Simulation summary

Al2Mg2Te2SeS2 [P-3m1, no. 164] was studied in r²SCAN+rVV10, where its E_f equals -1.13 eV per atom.

Within HSE06 hybrid DFT, AgLiSiS3 [Cc, no. 9] is found to have an E_f of -0.82 eV per atom.

chalcopyrite InAuTe2 was studied in r²SCAN+rVV10, where its E_f equals -0.25 eV per atom.

MnLiPO4 [I212121, no. 24] was studied in r²SCAN+U, where its E_f equals -2.49 eV per atom.

Within r2SCAN meta-GGA, BeCN2 [Pbcm, no. 57] is found to have an E_f of -0.52 eV per atom.

TeO2F2 [P21/c, no. 14] was studied in r2SCAN meta-GGA, where its E_f equals -1.56 eV per atom.

Ir2Mg6O9 [P-31m, no. 162] was studied in r2SCAN meta-GGA, where its E_f equals -2.19 eV per atom.

Fe5Bi3O12 [Ia-3d, no. 230] was studied in r2SCAN meta-GGA, where its E_f equals -1.53 eV per atom.

Within r²SCAN+rVV10, Zn4GeTe5 [Imm2, no. 44] is found to have an E_f of -0.34 eV per atom.

Al2CCl2 [R-3m, no. 166] was studied in r²SCAN+rVV10, where its E_f equals -0.89 eV per atom.

Within DFT (PBEsol), Hf2Zr2Hg2C3 [P-3m1] is found to have an E_f of -0.79 eV per atom.

PdCuSi2O6 [Pmma, no. 51] was studied in r²SCAN+U+rVV10, where its E_f equals -2.02 eV per atom.

Ce5Si4 [P6/mmm, no. 191] was studied in r2SCAN meta-GGA, where its E_f equals -0.68 eV per atom.

Within r2SCAN meta-GGA, AgNi4Zr [F-43m, no. 216] is found to have an E_f of -0.32 eV per atom.

Zr2La2O5SeS [Cmcm, no. 63] was studied in r2SCAN meta-GGA, where its E_f equals -3.37 eV per atom.

MnV2Zr2HfGe3 [Pmmn, no. 59] was studied in r2SCAN meta-GGA, where its E_f equals -0.70 eV per atom.